Simulation summary

Ag1 Ba1 La2 (space group #99)
functional: DFT (r2SCAN)
reflectivity at 450 nm: 54 %
reflectivity at 550 nm: 60 %
reflectivity at 633 nm: 62 %
reflectivity at 650 nm: 63 %

Ga6 Mg2 Ni1 (space group #12)
functional: DFT (r2SCAN)
reflectivity at 450 nm: 70 %
reflectivity at 550 nm: 71 %
reflectivity at 633 nm: 73 %
reflectivity at 650 nm: 73 %

Ba1 Ga1 Mg2 Ru1 (space group #123)
functional: DFT (r2SCAN)
reflectivity at 450 nm: 37 %
reflectivity at 550 nm: 35 %
reflectivity at 633 nm: 31 %
reflectivity at 650 nm: 30 %

CaFe4P12 (space group Im-3)
functional: DFT (r2SCAN)
reflectivity at 450 nm: 47 %
reflectivity at 550 nm: 45 %
reflectivity at 633 nm: 40 %
reflectivity at 650 nm: 40 %

VMoB4 (space group Immm)
functional: DFT (r2SCAN)
reflectivity at 450 nm: 53 %
reflectivity at 550 nm: 67 %
reflectivity at 633 nm: 74 %
reflectivity at 650 nm: 75 %

YCo6Si6 (space group P6/mmm)
functional: DFT (r2SCAN)
reflectivity at 450 nm: 47 %
reflectivity at 550 nm: 32 %
reflectivity at 633 nm: 42 %
reflectivity at 650 nm: 46 %

Be1 H4 Yb1 (space group #15)
functional: DFT (r2SCAN)
reflectivity at 450 nm: 13 %
reflectivity at 550 nm: 18 %
reflectivity at 633 nm: 16 %
reflectivity at 650 nm: 16 %

C1 La2 Sn1 Y1 (space group #123)
functional: DFT (r2SCAN)
reflectivity at 450 nm: 43 %
reflectivity at 550 nm: 41 %
reflectivity at 633 nm: 42 %
reflectivity at 650 nm: 41 %

Al5 S8 Zn1 (space group #216)
functional: DFT (r2SCAN)
reflectivity at 450 nm: 17 %
reflectivity at 550 nm: 13 %
reflectivity at 633 nm: 9 %
reflectivity at 650 nm: 8 %

Au4 Sb1 Sn1 (space group #216)
functional: DFT (r2SCAN)
reflectivity at 450 nm: 67 %
reflectivity at 550 nm: 52 %
reflectivity at 633 nm: 49 %
reflectivity at 650 nm: 50 %

LaAg10Al2 (space group Fmmm)
functional: DFT (r2SCAN)
reflectivity at 450 nm: 65 %
reflectivity at 550 nm: 71 %
reflectivity at 633 nm: 74 %
reflectivity at 650 nm: 74 %

NdIr2B2 (space group Fddd)
functional: DFT (r2SCAN)
reflectivity at 450 nm: 42 %
reflectivity at 550 nm: 38 %
reflectivity at 633 nm: 37 %
reflectivity at 650 nm: 36 %